CsTiSe2 (C2/c), -1% biaxial strain in the (100) plane by r2SCAN (remark: doubtful) => electron effective mass 1.88 m_e
Hf2Co3Ni4 (C2/m) by PBEsol+DMFT => largest lasting moment of a d shell in the paramagnet 0.495 μB, largest instantaneous moment of a d shell 1.505 μB, mass enhancement of the quasiparticles 1.736